PBEsol gives Ag5CuAu2 (space group Pmm2) a formation enthalpy of 0.00 eV atom⁻¹.